Formula & Functional & Calculated band gap [eV] \\
\hline
CaAl2Si2-type BaMg$_2$As$_2$ & hybrid DFT (HSE06) & 1.7 \\